Simulation summary

Sc incorporated at one Si lattice site in the surface plane of CoSi(100) with mixed Co–Si termination by rev-vdW-DF2 → z(Sc) − z(top atoms of clean surface) 0.48 angstrom, off-site displacement of Sc 0.49 angstrom, distance from the scandium atom to its nearest cobalt neighbor 2.55 angstrom, distance from the scandium atom to its nearest silicon neighbor 2.77 angstrom, Bader effective charge of Sc 1.31 e, maximum host-atom displacement 0.13 angstrom
Al-terminated Al₃Ta(110) with one Al atom in the surface plane replaced by Sc by rev-vdW-DF2 → z(Sc) − z(top atoms of clean surface) 0.48 angstrom, off-site displacement of Sc 0.48 angstrom, distance from the scandium atom to its nearest aluminum neighbor 2.82 angstrom, distance from the scandium atom to its nearest tantalum neighbor 3.07 angstrom, Bader effective charge of Sc 1.15 e, maximum host-atom displacement 0.14 angstrom